{"compound": "Ca2TiRuO6", "space_group": "P4/mmm", "method": "SevenNet-l3i5 (machine-learned potential)", "GH [GPa]": 73.54, "Young's modulus (Voigt–Reuss–Hill average) [GPa]": 193.8, "C11 [GPa]": 277.8, "C12 [GPa]": 149.0, "C13 [GPa]": 120.7, "C33 [GPa]": 264.5}
{"compound": "WMo2Si6", "space_group": "C222", "method": "PBE", "remark": "doubtful", "GH [GPa]": 149.5, "Young's modulus (Voigt–Reuss–Hill average) [GPa]": 362.9, "Hill-averaged Poisson ratio": 0.214}
{"compound": "ordered Mg0.2Zn0.8O", "space_group": "Cm", "method": "MACE-MPA-0 (machine-learned potential)", "GH [GPa]": 42.94, "Young's modulus (Voigt–Reuss–Hill average) [GPa]": 115.8, "Hill-averaged Poisson ratio": 0.348}
{"compound": "Al6As2PSb3", "space_group": "Cm", "method": "PET-OMat-S (machine-learned potential)", "GH [GPa]": 32.00, "Young's modulus (Voigt–Reuss–Hill average) [GPa]": 80.91, "highest zone-center phonon frequency of the computed cell [cm⁻¹]": 387.9, "energy of mixing ΔE_mix (reference states: Al2AsSb and Al2PSb, both in space group R3m) [meV atom⁻¹]": -0.785, "Hill-averaged Poisson ratio": 0.264, "HV (empirical estimate) [GPa]": 4.831}
{"compound": "ZrPbGeSiO8", "space_group": "I-4", "method": "MACE-MPA-0+D3(BJ) (machine-learned potential)", "GH [GPa]": 68.59, "Young's modulus (Voigt–Reuss–Hill average) [GPa]": 182.9, "C11 [GPa]": 314.1, "C12 [GPa]": 156.5, "C13 [GPa]": 123.3, "C33 [GPa]": 239.0}
{"compound": "Li2ZnCdP2", "space_group": "P-4m2", "method": "PBE", "GH [GPa]": 42.47, "Young's modulus (Voigt–Reuss–Hill average) [GPa]": 102.6, "C11 [GPa]": 117.0, "C12 [GPa]": 26.23}
{"compound": "InGaSe2", "space_group": "R3m", "method": "PET-MAD-S 1.6+D3(BJ) (machine-learned potential)", "GH [GPa]": 18.12, "Young's modulus (Voigt–Reuss–Hill average) [GPa]": 45.63, "C11 [GPa]": 82.22, "C12 [GPa]": 23.71, "C13 [GPa]": 11.76, "C33 [GPa]": 43.07}
{"compound": "Ge7C", "space_group": "P-43m", "method": "PET-OMAD-S (machine-learned potential)", "GH [GPa]": 43.21, "Young's modulus (Voigt–Reuss–Hill average) [GPa]": 110.2, "highest zone-center phonon frequency of the computed cell [cm⁻¹]": 509.2, "mixing energy relative to C and Ge in the Fd-3m structure [meV atom⁻¹]": 263.8, "Hill-averaged Poisson ratio": 0.275, "HV (empirical estimate) [GPa]": 6.525}
{"compound": "Mg2CdZn2CuO6", "space_group": "Cm", "method": "MACE-MPA-0 (machine-learned potential)", "GH [GPa]": 31.97, "Young's modulus (Voigt–Reuss–Hill average) [GPa]": 87.70, "highest zone-center phonon frequency of the computed cell [cm⁻¹]": 530.2, "energy of mixing ΔE_mix (reference states: Mg2CdZn3O6 and Mg2CdCu3O6, both in space group Cm) [meV atom⁻¹]": 5.065, "Hill-averaged Poisson ratio": 0.372, "polycrystalline longitudinal elastic wave velocity vl [km/s]": 5.696}
{"compound": "PdPtSbBi", "space_group": "P3m1", "method": "MACE-MPA-0 (machine-learned potential)", "GH [GPa]": 26.53, "Young's modulus (Voigt–Reuss–Hill average) [GPa]": 73.27, "C11 [GPa]": 136.5, "C12 [GPa]": 92.40, "C13 [GPa]": 75.38, "C33 [GPa]": 163.4}
{"compound": "AlGa5N6", "space_group": "P31m", "method": "MACE-MPA-0 (machine-learned potential)", "GH [GPa]": 102.5, "Young's modulus (Voigt–Reuss–Hill average) [GPa]": 253.0, "energy of mixing ΔE_mix (reference states: AlN and GaN, both in space group P63mc) [meV atom⁻¹]": -0.126, "Hill-averaged Poisson ratio": 0.234, "HV (empirical estimate) [GPa]": 15.48, "polycrystalline longitudinal elastic wave velocity vl [km/s]": 7.312}
{"compound": "TeSeO6", "space_group": "P21/c", "method": "MACE-MPA-0+D3(BJ) (machine-learned potential)", "GH [GPa]": 86.91, "Young's modulus (Voigt–Reuss–Hill average) [GPa]": 210.2, "highest zone-center phonon frequency of the computed cell [cm⁻¹]": 670.9, "energy of mixing ΔE_mix (reference states: TeO3 and SeO3, both in space group Pnma) [meV atom⁻¹]": 0.654, "Hill-averaged Poisson ratio": 0.209, "polycrystalline longitudinal elastic wave velocity vl [km/s]": 6.480}
{"compound": "Sb2SSeI2", "space_group": "P21/m", "method": "PET-OMat-S+D3(BJ) (machine-learned potential)", "GH [GPa]": 11.45, "Young's modulus (Voigt–Reuss–Hill average) [GPa]": 29.01}
{"compound": "Hf4AgZnAl2Ga4", "space_group": "P-1", "method": "PET-OMAD-S (machine-learned potential)", "GH [GPa]": 75.02, "Young's modulus (Voigt–Reuss–Hill average) [GPa]": 186.0, "highest zone-center phonon frequency of the computed cell [cm⁻¹]": 392.8, "energy of mixing ΔE_mix (reference states: Hf4AgZnAl6 and Hf4AgZnGa6, both in space group C2/m) [meV atom⁻¹]": -10.72}
{"compound": "Si-I", "method": "PBEsol", "GH [GPa]": 61.43, "Young's modulus (Voigt–Reuss–Hill average) [GPa]": 151.3, "C11 [GPa]": 156.5, "C12 [GPa]": 62.41, "C44 [GPa]": 73.44, "experiment": "shear modulus 68.1 GPa (Voigt average of single-crystal constants), Young's modulus 165 GPa (bulk), C11 165.7 GPa (single crystal, 293 K, ultrasonic), C12 63.9 GPa (cubic, single crystal, 298 K), C44 80 GPa (cubic)"}
{"compound": "Mo3Co3Sn2Si2", "space_group": "Pm", "method": "PET-OMat-S (machine-learned potential)", "GH [GPa]": 56.42, "Young's modulus (Voigt–Reuss–Hill average) [GPa]": 150.7, "highest zone-center phonon frequency of the computed cell [cm⁻¹]": 481.7, "Hill-averaged Poisson ratio": 0.336, "polycrystalline longitudinal elastic wave velocity vl [km/s]": 5.303, "transverse acoustic velocity vT in polycrystalline form [km/s]": 2.636}
{"compound": "Zn2SnGeO6", "space_group": "R3", "method": "rigid-ion Morse (force field)", "GH [GPa]": 72.11, "Young's modulus (Voigt–Reuss–Hill average) [GPa]": 188.9, "highest zone-center phonon frequency of the computed cell [cm⁻¹]": 808.7, "energy of mixing ΔE_mix (reference states: ZnSnO3 and ZnGeO3, both in space group R-3) [meV atom⁻¹]": 9.396, "Hill-averaged Poisson ratio": 0.310, "polycrystalline longitudinal elastic wave velocity vl [km/s]": 6.273}
{"compound": "TaSiC2", "space_group": "P3m1", "method": "SevenNet-0 (machine-learned potential)", "GH [GPa]": 71.22, "Young's modulus (Voigt–Reuss–Hill average) [GPa]": 191.6, "C11 [GPa]": 317.3, "C12 [GPa]": 153.3, "C13 [GPa]": 141.9, "C33 [GPa]": 347.4}
{"compound": "HfPbSi4N8", "space_group": "R3m", "method": "PET-MAD-S 1.6 (machine-learned potential)", "GH [GPa]": 96.29, "Young's modulus (Voigt–Reuss–Hill average) [GPa]": 243.3, "C11 [GPa]": 398.5, "C12 [GPa]": 165.4, "C13 [GPa]": 84.72, "C33 [GPa]": 199.8}
{"compound": "Si3Ge2Sn", "space_group": "P3m1", "method": "GFN1-xTB (tight binding)", "GH [GPa]": 30.26, "Young's modulus (Voigt–Reuss–Hill average) [GPa]": 79.57, "C11 [GPa]": 113.3, "C12 [GPa]": 50.65, "C13 [GPa]": 45.09, "C33 [GPa]": 137.4}
{"compound": "NaLiNb2O6", "space_group": "C2/c", "method": "PBEsol", "GH [GPa]": 25.67, "Young's modulus (Voigt–Reuss–Hill average) [GPa]": 69.53, "highest zone-center phonon frequency of the computed cell [cm⁻¹]": 798.7, "Hill-averaged Poisson ratio": 0.354, "polycrystalline longitudinal elastic wave velocity vl [km/s]": 5.365, "transverse acoustic velocity vT in polycrystalline form [km/s]": 2.548}
{"compound": "Al8AsP3Sb4", "space_group": "I-4m2", "method": "PET-MAD-S 1.6 (machine-learned potential)", "GH [GPa]": 34.73, "Young's modulus (Voigt–Reuss–Hill average) [GPa]": 87.69, "highest zone-center phonon frequency of the computed cell [cm⁻¹]": 375.4, "energy of mixing ΔE_mix (reference states: Al2AsSb and Al2PSb, both in space group P-4m2) [meV atom⁻¹]": 1.085, "Hill-averaged Poisson ratio": 0.263, "HV (empirical estimate) [GPa]": 5.244}
{"compound": "Na2LiBi3S6", "space_group": "C2/m", "method": "PBE", "GH [GPa]": 23.01, "Young's modulus (Voigt–Reuss–Hill average) [GPa]": 58.08, "highest zone-center phonon frequency of the computed cell [cm⁻¹]": 249.4, "Hill-averaged Poisson ratio": 0.262, "polycrystalline longitudinal elastic wave velocity vl [km/s]": 3.737, "transverse acoustic velocity vT in polycrystalline form [km/s]": 2.122}
{"compound": "Y2AgAuTi4O12", "space_group": "Pm", "method": "PBEsol", "GH [GPa]": 26.65, "Young's modulus (Voigt–Reuss–Hill average) [GPa]": 71.87, "highest zone-center phonon frequency of the computed cell [cm⁻¹]": 758.6, "energy of mixing ΔE_mix (reference states: YAuTi2O6 and YAgTi2O6, both in space group Pmn21) [meV atom⁻¹]": 8.118, "Hill-averaged Poisson ratio": 0.348, "polycrystalline longitudinal elastic wave velocity vl [km/s]": 4.284}